Computed values

Task: estimate the a mean-field microkinetic model on rev-vdW-DF2 (worse than guessing on published processes) result for thermal ALD of Rh on Rh(111) from RhCp(CO)2, then O2, then CH3OH (doses: 10 Pa for 2 s then 100 Pa for 10 s then 100 Pa for 10 s, with 5 s purges) (remark: this model missed its lab check; depends on steps whose barriers are unknown; the model has no sink for the precursor's carbon, so any that stays limits growth; self-limited growth, with solid C favoured).
Answer: net growth per cycle of rhodium at a deposition temperature of 100 °C 0.65 atoms/nm²

Q: What does transition-state theory on rev-vdW-DF2//r2SCAN+rVV10 give for MoO2Cl2 adsorbed on a full inhibitor layer of pinacolborane (bound by HBpin + H* → BC6H12O2* + H2; 2.8 per nm²), less one molecule per cell, on amorphous SiO₂ film surface with an areal OH density of 4.1/nm² (1.45 nm² cell) (remark: not checked against measurements; one patch of a glass that a learned potential made; the slab has a lower form; with estimated vibrations)?
A: The log10 k_des (k_des in s⁻¹) for desorption of the intact molecule at 250 °C is 12.9.

Task: estimate the HSE06-D3(BJ) on r2SCAN+rVV10 geometries result for a single BN sheet placed on a single polar sheet of CuBiP₂Se₆ (√7×√7 on 1×1 cells, rotated by 19°, the polar layer strained to fit, as the polar layer's dipole switches from away from BN to toward it) (remark: not checked against measurements).
Answer: change in the electric potential rise from the lower to the upper vacuum region 0.575 V

Task: estimate the r2SCAN-D4//ωB97X-D3(BJ) result for H atom loss from gaseous SiHI to form SiI (remark: not checked against measurements).
Answer: D_0 2.91 eV